| formula | system | method | In-N bond distance (bond to the leaving group) [Å] | magnitude of the imaginary vibrational frequency [cm⁻¹] |
|---|---|---|---|---|
| the second transition state in the aqueous cleavage of the In-N bond of InF2(H2O)-NHIn(OH)2(H2O) (a cluster model of InN) by HF2⁻ | 3 further explicit waters, etchant at 1 mol/L, a path on which the metal first binds the new group; at this point: In-N breaks and H transfer | B3LYP-D4/C-PCM | 2.938 | 152 |
| second transition state in the aqueous cleavage of the In-N bond of In(OH)F(H2O)-NHIn(OH)2(H2O) (a cluster model of InN) by H2O2 (keeping its O-O bond) | 3 further explicit waters, etchant at 1 mol/L, a path on which the metal first binds the new group; at this point: In-N breaks and H transfer | B3LYP-D4/C-PCM | 2.995 | 146 |
| second transition state for cleavage of the In–N bond in the InN cluster model In(NH2)2(NH3)-NHIn(NH2)2(NH3) by HF2⁻ in water | 3 further explicit waters, etchant at 1 mol/L, a path on which the metal first binds the new group; at this point: In-N breaks | B3LYP-D4/C-PCM | 3.038 | 122 |